Simulation summary

When FeSn2SbO8 [Cmmm] (temperature: 300) is calculated with Boltzmann equation in the hybrid HSE06, the mean width of the phonons, as a share of their frequency, at 300 K by the Boltzmann equation in HSE06 is 0.98 % and the share of the lattice thermal conductivity that is tunnelling between modes at 300 K by the Boltzmann equation in HSE06 is 1.36 %.